Calculated properties

## gaseous CCl4, name: carbon tetrachloride
r²SCAN-D4//ωB97X-D3(BJ) results
remark: this method's mean absolute error is over its lab check's limit
vertical ionization energy: 10.78 eV

## gaseous Si(iPr)Cl2, name: dichloro(isopropyl)silicon
r²SCAN-D4//ωB97X-D3(BJ) results
remark: not checked against measurements
vertical ionization energy: 8.16 eV
adiabatic ionization energy: 7.18 eV
vertical electron affinity: 1.12 eV
anion vertical detachment energy: 2.69 eV